Computed values

Ga3AlP3As (space group Pmm2), neutral Ga vacancy (site 3 of 3), 32-atom cell / PBEsol+SOC (remark: doubtful) / net spin magnetization integrated over the cell 1.074 Bohr magnetons
Ti3Ni2 (space group P4/mmm), (110) surface, 8.4 Å film / r²SCAN / γ_surf 1.7 J/m2
Au2Cu13 (space group P-1), palladium substituting for gold, 1 out of 4 / PBEsol / density of electronic states g(E) within roughly 0.4 eV on either side of the Fermi level 0.303 states/eV per atom
BaAg2Bi2 (space group P4/nmm), (100) surface, 7.4 Å thick layer / HSE06 / calculated band-gap energy 0.0 eV
SrAuZn2Sn (space group I4mm) / rev-vdW-DF2 (remark: doubtful: it includes the strain energy of another functional's geometry) / heat of formation -0.4 eV atom⁻¹
wurtzite-stannite Cu2ZnGeS4 (space group Pmn21), Cd substituting for Cu, 1 in 8 / r²SCAN / lattice constant a 7.538 Å / lattice parameter b 6.545 Å / cell parameter along the c axis 6.216 Å / mean dopant–neighbour distance over the 4 closest atoms 2.511 Å / change in cell volume per atom 3.451 %
RhPt3Cu12 (space group P4/mmm) / PET-MAD-S 1.6 (machine-learned potential) / heat of formation -0.1 eV atom⁻¹
Ti4C2O (space group C2/m) / PBEsol / calculated band-gap energy 0.0 eV
Ca3SnSe4 (space group P4/mmm) / r²SCAN / volume 27 Å3/atom
GaAlN2 (space group Cm), Si substituting for Ga (site 1 of 2), 25% Si / r²SCAN / lattice constant a 11.48 Å / lattice parameter b 3.153 Å / cell parameter along the c axis 5.399 Å / mean dopant–neighbour distance over the 4 closest atoms 1.779 Å / change in cell volume per atom -0.733 %
In2AlGa2P4As (space group Cm) / PBEsol / volume 23 Å3/atom
In3Ga3P2Sb4 (space group Cm), neutral antimony-on-gallium antisite (next to 2 P and 2 Sb), 36 atoms per supercell / PBEsol / density of electronic states g(E) within roughly 0.4 eV on either side of the Fermi level 0.128 states/eV per atom